{"compound": "amorphous InGaZnO₄", "system": "H atom (neighbours Zn at 1.69 Å (which has 4 O), Ga at 2.18 Å (4 O); nearest O at 2.23 and 2.27 Å) at interstitial H (charge 0; as H on metal; nearest metals Zn at 1.7 Å, Ga at 2.2 Å, Zn at 2.8 Å, Ga at 2.8 Å and Ga at 3.0 Å)", "method": "HSE06 on r2SCAN geometries", "remark": "a learned potential made the glass; this form is never the stable one in HSE06", "local s spin magnetization inside the PAW sphere [electrons]": 0.229}